First-principles data

With DFT (PBE), we obtain for Y2Pt2Pb in P4/mbm a volume of 22.9 Å3/atom. Calculations on Ba2TaMoO6 in Fm-3m with r²SCAN+U yield a net spin moment of 0.00 μB per atom.